Computed values

1. CsCoNpS3 in Cmcm: r2SCAN+rVV10 mean atomic volume 26 Å³ per atom
2. orthorhombic NH₄F·NH₃ in Pca2₁, orthorhombic: r2SCAN+rVV10 ΔEf -0.7 eV/atom
3. C12H14N2O3S in P-1: r2SCAN+rVV10 elastic constant C24 -2.7 GPa, elastic constant C25 -1.3 GPa, elastic constant C26 -5.2 GPa, elastic constant C34 -3.8 GPa, elastic constant C35 -5.6 GPa, elastic constant C36 -0.2 GPa
4. orthorhombic La₄PSe₃ in Cmmm, orthorhombic: r2SCAN+rVV10 plasma frequency ωp 3.75 eV, Fermi velocity vF (rms) 5.74 ×10⁵ m/s, ρ0 × λ 21.1 ×10⁻¹⁶ Ω m², minimum plasma frequency 3.53 eV, maximum Drude plasma frequency 3.96 eV, figure of merit ρλ along the optimal transport axis 19.7 ×10⁻¹⁶ Ω m²